With HSE06 hybrid DFT, we obtain for K2MnVF6 in Fm-3m a maximum absolute local magnetic moment on Mn (atomic-sphere integration) of 4.25 Bohr magnetons and a maximum absolute local magnetic moment on V (atomic-sphere integration) of 2.25 Bohr magnetons.